Computed values

r²SCAN ΔSCF gives Hf on Ga's site in zinc-blende GaP [F-43m] (charge +1, atom: P with 4 Ga at 2.36 Å, 4.5 Å from the defect) (remark: such values missed their lab check, which had only other elements; one k-point can split like atoms by about 0.3 eV) a P 2p binding energy shift with respect to the pristine bulk of 0.28 eV, an initial-state component of the phosphorus 2p XPS chemical shift, referenced to the defect-free host of 0.28 eV and a final-state contribution to the P 2p core-level shift relative to the perfect crystal of 0.00 eV.
r²SCAN ΔSCF predicts that the P-Cl pair (P<sub>C</sub>–Cl<sub>C</sub>) in 4H-SiC [#186] (4H polytype, charge 0, on the C site with 4 Si at 1.88 to 1.90 Å and the C site with 4 Si at 1.89 Å, atom: P with 4 Si at 2.10 to 2.15 Å, part of the defect) (remark: such values missed their lab check, which had only other elements) has a ΔE<sub>B</sub>(P 2p) relative to P_Si (q = +1) of -3.55 eV, an initial-state contribution to the P 2p core-level shift relative to substitutional P on the Si site in charge state +1 of -3.40 eV and a final-state contribution to the P 2p core-level shift relative to P on the Si site in charge state +1 of -0.15 eV.
PBEsol ΔSCF on r²SCAN geometries predicts that an Y-for-In substitution (Y<sub>In</sub>) in InP (charge 0, atom: P with 3 In at 2.55 Å and 1 Y at 2.68 Å, 2.7 Å from the defect) (remark: such values missed their lab check, which had only other elements; one k-point can split like atoms by about 0.3 eV) has a P 2p binding energy shift with respect to the pristine bulk of -0.32 eV.
r²SCAN ΔSCF predicts that P on Ge's site next to Sb on Si's site in zinc-blende SiGe [F-43m] (an ordered alloy, charge 0, atom: P with 3 Si at 2.26 to 2.27 Å, part of the defect) (remark: such values missed their lab check, which had only other elements; one k-point can split like atoms by about 0.3 eV) has a ΔE<sub>B</sub>(P 2p) relative to P_Ge (q = +1) of -1.71 eV, an initial-state contribution to the P 2p core-level shift relative to substitutional P on the Ge site in charge state +1 of -1.60 eV and a final-state contribution to the P 2p core-level shift relative to P on the Ge site in charge state +1 of -0.11 eV.